First-principles data

At the r2SCAN+rVV10 level, an F atom (bonded to Hf of the surface) of intact adsorbed F2 on amorphous HfO2 surface at a coverage of 6.7 F atoms per nm² (adsorbate coverage of 0.84 per nm²) (remark: one small patch, and a learned potential made the glass; the surface is metastable, as it has a lower form; partly dissociated, with a bond stretched by over 18%; at best metastable, as a reacted form is lower) shows a r(F_ads–Hf_surf) of 2.25 angstrom and a vertical distance above the highest heavy atom of the adsorbate-free surface of -1.6 angstrom.